Computed values

Formula; Space group; System; Method; Frequency of the lowest Γ-point optical mode (negative values denote imaginary frequencies) [1/cm]
GeSn2N4; Pm; -; SevenNet-0 (machine-learned potential); 37.86
cubic BaZrO3; -; P = 9 GPa; PBE; 121.1
NaTl-type LiIn; -; -; optB86b-vdW; 127.6
Ga3AlSb4; P3m1; -; MACE-MPA-0 (machine-learned potential); 38.93